r²SCAN+rVV10 predicts that Ta2WTe4Se2 (space group P3m1) has a Fermi-level DOS including spin-orbit effects of 0.53 per eV per atom.
DFT (r2SCAN) predicts that DyZn3 (space group Pnma) has a per-atom electron population of the occupied Dy(5d) states of 2.9, an occupied Dy 5d band centre relative to EF of -2.03 eV, a per-atom electron population of the occupied Zn(3d) states of 9.9 and an occupied Zn 3d band centre relative to EF of -7.32 eV.
r²SCAN+rVV10 gives HgBiAs (space group R3m) an interband ε2 at 0.5 eV of 5.5, an interband ε2 at 0.75 eV of 8.9, an interband ε2 at 1 eV of 7.8, an interband ε2 at 1.25 eV of 11, an interband ε2 at 1.5 eV of 15 and an interband ε2 at 2 eV of 20.
DFT (r2SCAN) gives TaMnPt14 (space group P4/mmm) an EFG Vzz (Ta) of -5.40 ×10²¹ V/m², a quadrupole asymmetry parameter for tantalum of 0.00, a Ta quadrupolar coupling constant CQ (absolute value) of 414 MHz, a highest ν_NQR(Ta) of 88.7 MHz, an EFG Vzz (Mn) of -0.48 ×10²¹ V/m² and a quadrupole asymmetry parameter for manganese of 0.00.
DFT (r2SCAN) predicts that Sr2LaTa3O11 (space group Immm) has a C11 of 378 GPa, a C12 of 111 GPa, a C13 of 78.8 GPa, a C22 of 257 GPa, a C23 of 59.6 GPa and a C33 of 166 GPa.
DFT (r2SCAN) predicts that CaY5Ru4 (space group P4/mmm) has a λ at the reflectance dip of 400 nm and a minimum reflectance of the dip of 35 %.
DFT (r2SCAN) gives Ta5Nb6Au (space group Immm) a formation energy from the elements of -0.03 eV per atom.
DFT (r2SCAN) gives Ti5Cr (space group Cmmm) a formation energy from the elements of 0.06 eV per atom.
DFT (r2SCAN) predicts that Ti2PdPt9 (space group P4/mmm) has a shear modulus G of 94.9 GPa, a Young's modulus E of 253 GPa, a Poisson's ratio (μ) of 0.33, a mass density of 18 g/cm³, a hydrostatic bulk modulus of 251 GPa and a universal anisotropy of 0.26.
DFT (r2SCAN) predicts that YCo3 (space group Cmcm) has a per-atom electron population of the occupied Y(4d) states of 2.4, an occupied Y 4d band centre relative to EF of -2.53 eV, a per-atom electron population of the occupied Co(3d) states of 7.8 and an occupied Co 3d band centre relative to EF of -2.56 eV.
DFT (r2SCAN) gives Sc2RhGe (space group P2_1/m) a per-atom electron population of the occupied Sc(3d) states of 1.8, an occupied Sc 3d band centre relative to EF of -2.03 eV, a per-atom electron population of the occupied Rh(4d) states of 8.4, an occupied Rh 4d band centre relative to EF of -2.58 eV, a per-atom electron population of the occupied Ge(4s) states of 1.5 and an occupied Ge 4s band centre relative to EF of -8.87 eV.
r²SCAN+U shifted to the HSE06 gap gives Cr3Sb(PO4)6 (space group P1) a calculated offset of the absorption onset above the band gap of 0.01 eV, a photon energy at which the direct absorption coefficient reaches 10 μm⁻¹ of 1.20 eV, an optical absorption coefficient for vertical transitions at a wavelength of 589 nm of 15 per μm and an ideal solar cell efficiency for a 0.5 μm thick absorber with direct absorption only of 32.9 %.